Task: estimate the LAK on r2SCAN geometries result for an In atom (bonded to 5 O; to 4 O without the defect; 2.91 Å from the defect) at interstitial H (charge -1; as a hydroxyl; nearest metals Zn at 2.4 Å, Zn at 2.4 Å, In at 2.6 Å, Zn at 2.7 Å and In at 2.9 Å) in non-crystalline In-Zn oxide of metal composition In:Zn = 1:5 (remark: such values missed their lab check, which had only other elements; a learned potential made the glass; it may ionize in a larger cell; metals trap two of the electrons, and in HSE06 such forms are almost never as stable as charge +1; the sign means little, as η is near 1).
Answer: QCC C_Q for In-115 244 MHz

Task: estimate the HSE06 on r2SCAN geometries result for an In atom (bonded to 6 O; to 5 O without the defect; 3.03 Å from the defect) at an O vacancy (charge +2; the missing O was bonded to 3 In; nearest metals In at 2.4 Å, In at 2.5 Å, In at 3.0 Å, Zn at 3.1 Å and In at 3.2 Å) in amorphous multicomponent oxide with In, Ga and Zn cations in a mole ratio of 3:1:1 (remark: such values missed their lab check, which had only other elements; a learned potential made the glass).
Answer: QCC C_Q for In-115 -141 MHz

Q: What does r2SCAN with semicore states give for an In atom (bonded to 6 O at 2.09 to 2.53 Å) in non-crystalline In-Ga oxide of metal composition In:Ga = 2:1 (defect-free, quenched sample 6) (remark: such values missed their lab check, which had only other elements; a learned potential made the glass)?
A: The QCC C_Q for In-115 is -233 MHz.

Q: What does r2SCAN give for an In atom (bonded to 6 O; 3.52 Å from the defect) at an O vacancy holding one H (charge +1; as H on metal; the missing O was bonded to 4 In; nearest metals In at 2.2 Å, In at 2.4 Å, In at 2.6 Å, In at 2.7 Å and Ga at 2.9 Å) in non-crystalline In-Ga oxide of metal composition In:Ga = 3:1 (remark: such values missed their lab check, which had only other elements; a learned potential made the glass)?
A: The QCC C_Q for In-115 is 171 MHz and the quadrupolar asymmetry parameter η$_Q$ is 0.48.

Task: estimate the r2SCAN result for an In atom (bonded to 6 O; 3.48 Å from the defect) at an O vacancy (charge +2; the missing O was bonded to 2 In and 1 Ga; nearest metals In at 2.0 Å, In at 2.3 Å, Ga at 2.5 Å, In at 3.1 Å and In at 3.4 Å) in amorphous multicomponent oxide with In, Ga and Zn cations in a mole ratio of 2:1:1 (remark: such values missed their lab check, which had only other elements; a learned potential made the glass; includes a lasting rearrangement of the glass).
Answer: QCC C_Q for In-115 95 MHz and quadrupolar asymmetry parameter η$_Q$ 0.53

Q: What does LAK on r2SCAN geometries give for an In atom (bonded to 6 O at 2.10 to 2.39 Å) in non-crystalline In-Zn oxide of metal composition In:Zn = 1:1 (defect-free, quenched sample 6) (remark: such values missed their lab check, which had only other elements; a learned potential made the glass; the sign means little, as η is near 1)?
A: The QCC C_Q for In-115 is 171 MHz.

Q: What does HSE06 on r2SCAN geometries give for an In atom (bonded to 6 O; 2.84 Å from the defect) at interstitial H (charge +1; as a hydroxyl; nearest metals In at 2.6 Å, Zn at 2.7 Å, In at 2.8 Å, Zn at 2.9 Å and In at 3.0 Å) in amorphous In-Ga-Zn oxide (In:Ga:Zn = 1:2:1) (remark: such values missed their lab check, which had only other elements; a learned potential made the glass)?
A: The QCC C_Q for In-115 is 98 MHz.

Task: estimate the HSE06 on r2SCAN geometries result for an In atom (bonded to 5 O; 3.92 Å from the defect) at an O vacancy (charge +2; the missing O was bonded to 2 In and 2 Zn; nearest metals Zn at 2.1 Å, In at 2.2 Å, In at 2.6 Å, Zn at 2.8 Å and Zn at 3.1 Å) in amorphous multicomponent oxide with In, Ga and Zn cations in a mole ratio of 5:1:6 (remark: such values missed their lab check, which had only other elements; a learned potential made the glass).
Answer: QCC C_Q for In-115 -129 MHz

Task: estimate the HSE06 on r2SCAN geometries result for an In atom (bonded to 6 O; 3.27 Å from the defect) at interstitial H (charge +1; as a hydroxyl; nearest metals Ga at 2.3 Å, Ga at 2.4 Å, In at 2.5 Å, Ga at 3.0 Å and In at 3.0 Å) in amorphous In-Ga oxide (In:Ga = 1:2) (remark: such values missed their lab check, which had only other elements; a learned potential made the glass).
Answer: QCC C_Q for In-115 -125 MHz

Q: What does r2SCAN give for an In atom (bonded to 6 O; 3.82 Å from the defect) at an O vacancy holding one H (charge -1; as H on metal; the missing O was bonded to 1 In and 2 Ga; nearest metals Ga at 1.7 Å, In at 1.9 Å, Ga at 2.1 Å, Ga at 3.1 Å and Ga at 3.6 Å) in non-crystalline In-Ga oxide of metal composition In:Ga = 1:5 (remark: such values missed their lab check, which had only other elements; a learned potential made the glass; metals trap two of the electrons, and in HSE06 such forms are almost never as stable as charge +1; the sign means little, as η is near 1)?
A: The QCC C_Q for In-115 is -188 MHz and the quadrupolar asymmetry parameter η$_Q$ is 0.93.

Q: What does LAK on r2SCAN geometries give for an In atom (bonded to 6 O; 3.00 Å from the defect) at interstitial H (charge +1; as a hydroxyl; nearest metals Zn at 2.3 Å, Zn at 2.5 Å, In at 2.8 Å, In at 2.8 Å and In at 3.0 Å) in amorphous In-Zn oxide (In:Zn = 1:3) (remark: such values missed their lab check, which had only other elements; a learned potential made the glass; includes a lasting rearrangement of the glass)?
A: The QCC C_Q for In-115 is 270 MHz.

Task: estimate the HSE06 on r2SCAN geometries result for an In atom (bonded to 5 O; 2.60 Å from the defect) at an O vacancy holding two H (charge +2; as one H on metal and a hydroxyl; the missing O was bonded to 4 In; nearest metals In at 2.1 Å, In at 2.3 Å, In at 2.3 Å, In at 2.7 Å and Zn at 3.7 Å) in amorphous In-Zn oxide (In:Zn = 2:1) (remark: such values missed their lab check, which had only other elements; a learned potential made the glass).
Answer: QCC C_Q for In-115 54 MHz

Q: What does r2SCAN give for an In atom (bonded to 5 O; 3.70 Å from the defect) at an O vacancy holding one H (charge +1; as H on metal; the missing O was bonded to 1 In and 2 Ga; nearest metals Ga at 1.9 Å, In at 2.2 Å, Ga at 2.4 Å, Ga at 2.9 Å and Ga at 3.5 Å) in amorphous In-Ga oxide (In:Ga = 1:1) (remark: such values missed their lab check, which had only other elements; a learned potential made the glass; the sign means little, as η is near 1)?
A: The QCC C_Q for In-115 is -190 MHz and the quadrupolar asymmetry parameter η$_Q$ is 0.98.

Q: What does r2SCAN give for an In atom (bonded to 4 O; to 5 O without the defect; 2.18 Å from the defect) at an O vacancy (charge 0; the missing O was bonded to 3 In and 1 Ga; nearest metals Ga at 1.5 Å, In at 2.2 Å, In at 2.2 Å, In at 2.8 Å and In at 3.6 Å) in amorphous In-Ga-Zn oxide (In:Ga:Zn = 10:1:1) (remark: such values missed their lab check, which had only other elements; a learned potential made the glass; the structure isn't a minimum in HSE06; includes a lasting rearrangement of the glass)?
A: The QCC C_Q for In-115 is 205 MHz and the quadrupolar asymmetry parameter η$_Q$ is 0.57.

Task: estimate the HSE06 on r2SCAN geometries result for an In atom (bonded to 6 O; 3.35 Å from the defect) at interstitial H (charge +1; as a hydroxyl; nearest metals Zn at 2.4 Å, Ga at 2.5 Å, Zn at 2.5 Å, In at 2.9 Å and In at 3.1 Å) in amorphous multicomponent oxide with In, Ga and Zn cations in a mole ratio of 3:2:1 (remark: such values missed their lab check, which had only other elements; a learned potential made the glass).
Answer: QCC C_Q for In-115 124 MHz

Task: estimate the LAK on r2SCAN geometries result for an In atom (bonded to 6 O; 2.81 Å from the defect) at interstitial H (charge -1; as a hydroxyl; nearest metals Zn at 2.3 Å, Zn at 2.4 Å, Zn at 2.5 Å, Zn at 2.6 Å and In at 2.8 Å) in amorphous multicomponent oxide with In, Ga and Zn cations in a mole ratio of 2:1:3 (remark: such values missed their lab check, which had only other elements; a learned potential made the glass; metals trap two of the electrons, and in HSE06 such forms are almost never as stable as charge +1; includes a lasting rearrangement of the glass; the sign means little, as η is near 1).
Answer: QCC C_Q for In-115 -141 MHz

Q: What does r2SCAN give for an In atom (bonded to 5 O; 3.97 Å from the defect) at an O vacancy (charge +2; the missing O was bonded to 4 In; nearest metals In at 2.3 Å, In at 2.7 Å, In at 2.7 Å, In at 2.9 Å and In at 3.5 Å) in amorphous In-Zn oxide (In:Zn = 5:1) (remark: such values missed their lab check, which had only other elements; a learned potential made the glass; includes a lasting rearrangement of the glass)?
A: The QCC C_Q for In-115 is -147 MHz and the quadrupolar asymmetry parameter η$_Q$ is 0.60.

Q: What does HSE06 on r2SCAN geometries give for an In atom (bonded to 6 O; to 5 O without the defect; 2.98 Å from the defect) at interstitial H (charge +1; as a hydroxyl; nearest metals Ga at 2.4 Å, Zn at 2.6 Å, In at 3.0 Å, Ga at 3.1 Å and Zn at 3.3 Å) in amorphous In-Ga-Zn oxide (In:Ga:Zn = 1:3:2) (remark: such values missed their lab check, which had only other elements; a learned potential made the glass)?
A: The QCC C_Q for In-115 is -333 MHz.

Q: What does r2SCAN with semicore states give for an In atom (bonded to 6 O at 2.08 to 2.31 Å) in amorphous multicomponent oxide with In, Ga and Zn cations in a mole ratio of 4:1:1 (defect-free, quenched sample 7) (remark: such values missed their lab check, which had only other elements; a learned potential made the glass)?
A: The QCC C_Q for In-115 is -237 MHz.

Q: What does r2SCAN give for an In atom (bonded to 6 O; 3.64 Å from the defect) at an O vacancy (charge +2; the missing O was bonded to 1 Ga and 3 Zn; nearest metals Ga at 1.8 Å, Zn at 2.0 Å, Zn at 2.3 Å, Zn at 2.5 Å and Ga at 2.9 Å) in amorphous multicomponent oxide with In, Ga and Zn cations in a mole ratio of 1:1:4 (remark: such values missed their lab check, which had only other elements; a learned potential made the glass)?
A: The QCC C_Q for In-115 is -230 MHz and the quadrupolar asymmetry parameter η$_Q$ is 0.73.

Q: What does r2SCAN give for an In atom (bonded to 5 O; 3.95 Å from the defect) at an O vacancy with one H 3.7 Å away (charge +1; as H on metal; the missing O was bonded to 3 In and 1 Zn; the metals nearest to the vacant site are Zn at 1.6 Å, In at 2.1 Å, In at 2.6 Å, Zn at 3.0 Å and In at 3.0 Å) in amorphous In-Ga-Zn oxide (In:Ga:Zn = 5:1:3) (remark: such values missed their lab check, which had only other elements; a learned potential made the glass)?
A: The QCC C_Q for In-115 is 218 MHz and the quadrupolar asymmetry parameter η$_Q$ is 0.83.

Task: estimate the r2SCAN result for an In atom (bonded to 6 O; 3.95 Å from the defect) at interstitial H (charge +1; as a hydroxyl; nearest metals Zn at 2.3 Å, Zn at 2.4 Å, In at 2.5 Å, Zn at 2.5 Å and Zn at 2.6 Å) in non-crystalline In-Zn oxide of metal composition In:Zn = 1:2 (remark: such values missed their lab check, which had only other elements; a learned potential made the glass).
Answer: QCC C_Q for In-115 218 MHz and quadrupolar asymmetry parameter η$_Q$ 0.61

Task: estimate the LAK on r2SCAN geometries result for an In atom (bonded to 6 O at 2.12 to 2.27 Å) in amorphous multicomponent oxide with In, Ga and Zn cations in a mole ratio of 1:4:1 (defect-free, quenched sample 7) (remark: such values missed their lab check, which had only other elements; a learned potential made the glass).
Answer: QCC C_Q for In-115 114 MHz

Q: What does LAK on r2SCAN geometries give for an In atom (with a share of the trapped electrons; neighbours O at 2.17, 2.18, 2.19 and 2.20 Å; nearest metal Ga at 2.63 Å; 1.56 Å from the defect) at an O vacancy (charge 0; the missing O was bonded to 1 In, 2 Ga and 1 Zn; nearest metals In at 1.6 Å, Ga at 1.7 Å, Ga at 2.3 Å, Zn at 2.8 Å and Ga at 3.4 Å) in amorphous multicomponent oxide with In, Ga and Zn cations in a mole ratio of 2:3:1 (remark: such values missed their lab check, which had only other elements; a learned potential made the glass; the sign means little, as η is near 1)?
A: The QCC C_Q for In-115 is -213 MHz and the quadrupolar asymmetry parameter η$_Q$ is 0.94.